Computed values

Formula & Space group & Functional & Volume per atom [A^3/atom] \\
\hline
hexagonal PtNiY & P6$_{3}$/mmc, No. 194 & r²SCAN & 19 \\
orthorhombic NiBaH$_{4}$ & Cmcm, No. 63 & r²SCAN & 11 \\